Simulation summary

Ge6Hf2Ta [#21], (001) face, t_film = 6.9 Å; hybrid DFT (HSE06) (remark: doubtful: it includes the strain energy of another functional's geometry); surface energy γ: 1.78 J m⁻²
Al2CaPt [#160], (11-20) face, t_film = 10.8 Å; hybrid DFT (HSE06); workfunction: 3.97 eV
ordered AlP0.4As0.6 [#5], point defect Se(As) (site 1 of 2), x_Se = 16.7%; DFT (PBEsol); theoretical largest eigenvalue gap in the neighborhood of the Fermi level: 1.365 eV; theoretical highest occupied to lowest unoccupied eigenvalue gap: 0.000 eV
SrPd2Ge2 [I4/mmm]; AM05; electronic DOS in a window of about ±0.4 eV centered on the Fermi energy: 0.540 states/eV per atom